DFT results

aluminium nitride, K_Al center, defect charge of -2 by DFT-PBEsol => K–N distance to the 3 nearest N neighbors 2.32 angstrom, radial force constant kr between K and each of its 3 nearest N neighbours 7.0 eV/Å², K–N distance (4th nearest N atom) 2.39 angstrom, k_stretch(K–N) for the 4th nearest N 5.9 eV/Å²
metal-insulator-metal stack of amorphous HfO2 and amorphous SiO2 with TiN(001) electrodes (oxygen excess of 1.7 nm⁻²), N atom (bonded to 5 Ti at 2.06 to 2.15 Å; 2.4 Å from the defect's centre; in the electrode's outer plane against the amorphous HfO2) at Al on Hf's site (2.4 Å into the amorphous HfO2 from the electrode's outer plane) in a stack by PBEsol ΔSCF on r²SCAN geometries (remark: atoms' shifts narrowly missed their lab check; one small model of the interface; includes a wider rearrangement of the stack) => N 1s binding energy relative to the Fermi level, calibrated to one measured line 396.97 eV, N 1s BE shift vs. the mean BE inside the defect-free electrode -0.43 eV, N 1s initial-state shift with respect to the average binding energy in the electrode interior of the defect-free stack -0.41 eV, N 1s BE shift due to core-hole screening, relative to the mean line inside the electrode with the defect absent -0.02 eV
a-SiO2 (4.1 OH/nm²), reaction O-[C5H15N2Si]* + MoO2Cl2 → O-MoOCl2(O[C5H15N2Si])* at a full inhibitor layer of tris(dimethylamino)(methyl)silane (bound by SiMe(NMe2)3 + H* → SiC5H15N2* + C2H7N; 1.4 per nm²), 1.45 nm² slab cell, gas phase at 10 Pa by transition-state theory on rev-vdW-DF2//r²SCAN+rVV10 (remark: not checked against measurements; a higher saddle may lie on the way; an unconfirmed saddle; one patch of a glass that a learned potential made; other bonds change too; the slab has a lower form; with estimated vibrations) => log10 of the forward rate constant from the adsorbed state (s⁻¹) at 400 °C 8.3
PhSH adsorbed on bare Ru(0001), coverage 0.99 per nm², intact by r²SCAN+rVV10 (remark: at best metastable, as a reacted form is lower in r2SCAN+rVV10) => net Bader charge of the adsorbate -0.58 e, adsorption-induced work function change -1.33 eV